BiHP4O12 [P-1] was studied in r2SCAN shifted to the HSE06 gap, where its static refractive index n(0) equals 1.68, its electronic part of the relative permittivity (ε_el) equals 2.82, its real part of the complex refractive index at 589 nm equals 1.70, its long-wavelength birefringence equals 0.038, its birefringence at 589 nm equals 0.039 and its ν_d equals 54.

Within r2SCAN+rVV10, NpY3Na3Te8 [#166] is found to have a mean Bader atomic volume of sodium of 10.1 Å3, a mean Bader atomic volume of yttrium of 16.4 Å3, a mean Bader atomic volume of neptunium of 22.2 Å3 and a mean Bader atomic volume of tellurium of 48.9 Å3.

Al6Ir5Rh [#65] was studied in r2SCAN, where its Rh 4d contribution to N(E_F) in states per eV per Rh atom equals 0.49, its Ir 5d contribution to N(E_F) in states per eV per Ir atom equals 0.30 and its Al 3p contribution to N(E_F) in states per eV per Al atom equals 0.082.

Within r2SCAN, GaZn2CaSi [#119] is found to have an electron occupation of the 3p subshell per silicon atom of 3.4 and a DOS-weighted average of E − E_F over occupied Si 3p states of -3.40 eV.

Within r2SCAN, Tl3LiF4 [#31] is found to have a distance between the nearest lithium and fluorine atoms of 1.85 Å and a distance between the nearest thallium and fluorine atoms of 2.43 Å.

Mg2ZnF6 [Pnnm] was studied in r2SCAN shifted to the HSE06 gap, where its RI at 589 nm (along a) equals 1.39, its refractive index n_b at 589 nm equals 1.42 and its real part of the refractive index for E ∥ c at 589 nm equals 1.41.

Sr2Sc2Bi2P [I4/mmm] was studied in r2SCAN+rVV10, where its electron occupation of the 3p subshell per phosphorus atom equals 4.3 and its DOS-weighted average of E − E_F over occupied P 3p states equals -3.84 eV.

Pt4Sc5Ge6 [#71] was studied in r2SCAN, where its N(E_F) equals 0.27 per eV per atom.